Simulation summary

compound; space group; system; functional; result
Pb6S5Se; P-3m1; (10-10)-oriented surface, 7.3 Å film; DFT (PBEsol); ionization energy 5.1 eV
Al2GaSb3; Imm2; -; DFT (PBEsol); theoretical energy band gap 0.7 eV
MnNa2Cl4; Pbam; (010)-oriented surface, 17.6 Å film; revPBE; ionization energy 5.1 eV
monoclinic zirconium(IV) oxide; -; (001)-oriented surface, 8.0 Å film; DFT (PBE); "mean nearest-neighbor separation 2.007 Å; z_max − z_min of the slab's atomic positions 7.310 Å; shortest interatomic distance 1.980 Å"